aqueous-phase scission of the gallium–phosphorus bond in Ga(OH)₂(H₂O)-PH₂ (a molecular model for GaP) by the OH⁻ ion, 4 further explicit waters, etchant at 1 mol/L, hydrolysis; ωB97M-V/C-PCM//B3LYP-D4 (remark: this method missed its lab check; the vibrations don't confirm a saddle; includes the metal's uptake of water; the metal may hold too few waters); relative Gibbs free energy of TS1 (Ga-O bond making, Ga-P bond breaking, 25 °C, separated reactants = 0): 21.9 kJ mol⁻¹
precursor complex in the gas-phase ligand metathesis of RhF₆ with SiH₂Cl₂ giving RhClF₅ and SiH₂ClF, quartet; ωB97M-V//ωB97X-D3(BJ) (remark: not checked against measurements); enthalpy change from the free reactants at 298 K: -115.3 kJ mol⁻¹
ionizing collision of an electron with a free ZrH₂F₂ molecule producing ZrH₂F + F⁺ + 2e; PBE0-D3(BJ)//ωB97X-D3(BJ) (remark: not checked against measurements); thermochemical threshold at 0 K: 24.20 eV
clean Cu(111) vs. SiOCH modelled as methylated a-SiO₂ with 2.8 Si-CH₃/nm² and 1.4 OH/nm², initial uptake of bis(ethylcyclopentadienyl)ruthenium after the inhibitor pivalic acid (100 Pa; a full layer wherever it stays), precursor at 10 Pa; transition-state theory on rev-vdW-DF2//r2SCAN+rVV10 (no better than guessing on published processes) (remark: this method missed its lab check on sticking probabilities; first steps on ideal surfaces, not a film's selectivity; one patch of a glass that a learned potential made; the slab may have a lower form; this approach missed its lab check on selectivity; uptake on Cu(111) is rough; uptake on SiOCH may be too high); log10 uptake rate on Cu(111) minus log10 uptake rate on SiOCH at 250 °C: -4.2; log10 uptake rate on Cu(111) minus log10 uptake rate on SiOCH at 350 °C: -4.1
bare Co(0001) slab, surface Co atom (bonded to 9 Co, and to 2 C of the adsorbate; 0.1 Å above the adsorbate-free surface's top heavy atom; one of 2 alike) beside reacted PhSH (split into C6H5S (on Co) and H (on Co)), coverage 1.19 per nm²; r2SCAN+rVV10 (remark: other products may be lower); min. Co-Co bond distance: 2.44 angstrom; max. Co-Co bond distance: 2.58 angstrom; shortest surface–adsorbate Co–C distance: 2.04 angstrom; Co-C bond length to adsorbate (max): 2.36 angstrom
c-In₂O₃, Va_O–Va_O pair, in its lowest form at each charge; HSE06 hybrid DFT (remark: the pair may not be bound; not checked against measurements); formation enthalpy change ΔHf of the defect (q = +4, EF = E_VBM) at -1.5% hydrostatic volumetric strain: 163 meV; formation enthalpy change ΔHf of the defect (q = +4, EF = E_VBM) at +1.5% hydrostatic volumetric strain: -171 meV; E_f(ε) − E_f(0) for charge state q = +4 with EF at the VBM, biaxial strain ε = -2% in the (001) plane, most favorable orientation: 280 meV; E_f(ε) − E_f(0) for charge state q = +4 with EF at the VBM, biaxial strain ε = +2% in the (001) plane, most favorable orientation: -185 meV; ΔE_form (-1% strain, uniaxial stress ∥ [110], q = +4, EF at VBM, most stable orientation): 10 meV; ΔE_form (+1% strain, uniaxial stress ∥ [110], q = +4, EF at VBM, most stable orientation): -79 meV
the gas-phase reaction Ru(Me-amd)3 + H2O → Ru(OH)(Me-amd)2 + HMe-amd, Me-amd: N,N'-dimethylacetamidinato; transition-state theory on PBE0-D3(BJ) (remark: not checked against measurements; the saddle lies below the separated products; the barrier from the reactants' complex may be much higher); log10 of the pseudo-first-order rate constant in s⁻¹ at 100 Pa of co-reactant and 200 °C: -1.8; log10 of the pseudo-first-order rate constant in s⁻¹ at 100 Pa of co-reactant and 300 °C: -0.4; log10 of the pseudo-first-order rate constant in s⁻¹ at 100 Pa of co-reactant and 400 °C: 0.1
H-terminated Si(100)-(2×1), one H per surface dimer atom, reaction Si-H* + SiH3Me → Si-SiH2Me* + H2 (SiH3Me = methylsilane), 1.18 nm² cell, gas at 10 Pa; transition-state theory on HSE06-D3(BJ)//r2SCAN+rVV10 (remark: r2SCAN+rVV10 missed its lab check on sticking probabilities; with estimated vibrations); log10(r_net / s⁻¹) per site at 150 °C, competing reactions neglected: -21.9; log10(r_net / s⁻¹) per site at 250 °C, competing reactions neglected: -17.4; log10(r_net / s⁻¹) per site at 350 °C, competing reactions neglected: -14.4; log10(r_net / s⁻¹) per site at 450 °C, competing reactions neglected: -12.1
alpha-GaN, Ge_Ga–Li_Ga pair, charge -1, Cs symmetry, local vibrational mode: the 2nd highest of 8, mostly of atoms other than the defect's Li; r2SCAN meta-GGA (remark: may lie within the host's longitudinal optical band); harmonic vibrational wavenumber: 757 cm-1
amorphous SiO₂ with 4.1 OH/nm², tricarbonyl(cycloheptatriene)molybdenum adsorbed on a full inhibitor layer of trimethoxy(propyl)silane (bound by Si(nPr)(OMe)3 + H* → SiC5H13O2* + CH4O; 2.8 per nm²), less one molecule per cell,, 1.45 nm² cell; transition-state theory on rev-vdW-DF2//r2SCAN+rVV10 (remark: not checked against measurements; one patch of a glass that a learned potential made; the slab has a lower form; with estimated vibrations); Ea(molecular desorption, 250 °C) in the Arrhenius rate law: 0.76 eV; log10 of the first-order rate constant for molecular desorption in s⁻¹ at 150 °C: 8.9; log10 of the first-order rate constant for molecular desorption in s⁻¹ at 250 °C: 10.6; log10 of the first-order rate constant for molecular desorption in s⁻¹ at 350 °C: 11.8
Ir-on-Ir(111) thermal ALD with a CpIr(ethylene)2 half-cycle followed by the H₂O₂ half-cycle, doses: 10 Pa for 2 s then 100 Pa for 10 s, with 5 s purges; a mean-field microkinetic model on rev-vdW-DF2 (worse than guessing on published processes) (remark: this model missed its lab check; the model has no sink for the precursor's carbon, so any that stays limits growth; self-limited growth); net GPC (Ir, 300 °C): 0.82 atoms/nm²
Gd- and Nb-codoped o-Hf₀.₅Zr₀.₅O₂ (Pca2₁), Gd at 12.5% and Nb at 12.5% of the cation sublattice, stress-free, one quasi-random Hf12Zr12Gd4Nb4O64 cell, uniform polarization reversal with oxygen crossing the cation planes, through Pbcm; r2SCAN meta-GGA (remark: not checked against measurements); ferroelectric switching barrier: 130.6 meV per formula unit; total energy change on polarization reversal with the dopant configuration frozen: 1.0 meV per formula unit; half of the polarisation reversal 2P_s along the c-axis: 69.1 μC/cm²